First-principles data

[DFT-r2SCAN] In3GaO6 (Ia-3), no spin: density = 6.91 g/cm3, cohesion energy = 4.58 eV per atom
[DFT-r2SCAN] Sn₃Cu₃Zr₃H₂ (P6̄2m): density = 8.01 g/cm3, energy relative to competing phases = 59 meV per atom, cohesion energy = 4.28 eV per atom, total density of states (TDOS) at EF = 0.33 per eV per atom
[r2SCAN+rVV10] Zn₂HgSe₃ (Imm2): density = 6.45 g/cm3, energy relative to competing phases = 15 meV per atom, cohesion energy = 2.66 eV per atom
[r2SCAN+rVV10] ordered ZnTe₀.₅Se₀.₅ (P3m1): density = 5.54 g/cm3, energy relative to competing phases = 36 meV per atom, cohesion energy = 2.79 eV per atom
[r2SCAN+rVV10] zinc-blende CdS: density = 4.79 g/cm3, cohesion energy = 2.99 eV per atom; vs observed: density = 4.82 g/cm³ (cubic); CdS (P63mc): cohesive energy = 2.79 eV per atom (heats of formation)
[DFT-r2SCAN] YZnGa (P63/mmc): density = 6.17 g/cm3, energy relative to competing phases = 24 meV per atom, cohesion energy = 3.46 eV per atom, total density of states (TDOS) at EF = 0.39 per eV per atom
[r2SCAN+rVV10] Sc2InS (R-3m): density = 4.76 g/cm3, energy relative to competing phases = 28 meV per atom, cohesion energy = 4.88 eV per atom, total density of states (TDOS) at EF = 0.49 per eV per atom
[DFT-r2SCAN] ordered Hf₀.₇₅Zr₀.₂₅O₂ (I4̄2m): density = 9.37 g/cm3, energy relative to competing phases = 43 meV per atom, cohesion energy = 7.70 eV per atom
[rev-vdW-DF2] PbSe (Cmcm): density = 8.26 g/cm3, energy relative to competing phases = 45 meV per atom; vs observed: PbSe (clausthalite, cubic, Fm-3m): density = 8.1 g/cm³ (single crystal)
[DFT-r2SCAN] MgCu₂SiTeS₃ (Cm): density = 4.07 g/cm3, energy relative to competing phases = 71 meV per atom, cohesion energy = 3.84 eV per atom
[DFT-r2SCAN] Mn₈Ge (Fmmm): density = 6.36 g/cm3, energy relative to competing phases = 28 meV per atom, cohesion energy = 3.35 eV per atom, total density of states (TDOS) at EF = 0.57 per eV per atom
[DFT-r2SCAN] Rh₆YP₄ (P6̄): density = 8.76 g/cm3, energy relative to competing phases = 47 meV per atom, cohesion energy = 5.56 eV per atom, total density of states (TDOS) at EF = 0.39 per eV per atom